Simulation summary

With r²SCAN, we obtain for Cs3Ag(PO4)2 [C2/m] (remark: has imaginary modes) a maximum imaginary frequency in the phonon spectrum (given as negative) of -54 cm^-1, a largest phonon frequency in the Brillouin zone of 1173 cm^-1 and a highest zone-centre LO frequency of 1171 cm^-1. With r²SCAN, we obtain for trigonal K3Na(SeO4)2 (remark: has imaginary modes) a maximum imaginary frequency in the phonon spectrum (given as negative) of -36 cm^-1, a largest phonon frequency in the Brillouin zone of 963 cm^-1 and a highest zone-centre LO frequency of 963 cm^-1. With r²SCAN, we obtain for Ba2PdO3 [Immm] (remark: has imaginary modes) a maximum imaginary frequency in the phonon spectrum (given as negative) of -24 cm^-1. Calculations on tetragonal CaTiO3 [I4/mcm] with r²SCAN (remark: has imaginary modes) yield a maximum imaginary frequency in the phonon spectrum (given as negative) of -106 cm^-1 and a largest phonon frequency in the Brillouin zone of 843 cm^-1. Calculations on α′H-Ca2SiO4 with r²SCAN (remark: has imaginary modes) yield a maximum imaginary frequency in the phonon spectrum (given as negative) of -53 cm^-1, a largest phonon frequency in the Brillouin zone of 1017 cm^-1 and a highest zone-centre LO frequency of 1017 cm^-1. With r²SCAN, we obtain for PaMnH6 [R-3m] (remark: has imaginary modes) a maximum imaginary frequency in the phonon spectrum (given as negative) of -148 cm^-1 and a largest phonon frequency in the Brillouin zone of 1949 cm^-1. Calculations on YPd2F8 [C2/m] with r²SCAN (remark: has imaginary modes) yield a maximum imaginary frequency in the phonon spectrum (given as negative) of -142 cm^-1. With r2SCAN+rVV10, we obtain for CuSnOS [P4/nmm] (remark: has imaginary modes) a maximum imaginary frequency in the phonon spectrum (given as negative) of -106 cm^-1 and a largest phonon frequency in the Brillouin zone of 652 cm^-1.